First-principles data

CuInHfO₄ (Pmc2₁), Zr at the Hf position, site fraction 1/4 / r²SCAN / density of states within about 0.4 eV of the Fermi energy 0.193 states/eV per atom
La4SbAs2Te (P2/m), neutral Te vacancy, 32-atom cell, from the pure elements / r2SCAN+D3(BJ) / E_form 4.77 eV
Ca2NCl (P63/mmc) / PBEsol / calculated lowest direct band-gap energy E_dir 2.366 eV
tetragonal spinel ZnV₂O₄, Pb at the vanadium position, site fraction 1/8 / LDA / density of states within about 0.4 eV of the Fermi energy 0.444 states/eV per atom / degree of spin polarisation around EF 38.84 % / largest atomic spin magnetic moment 1.485 μB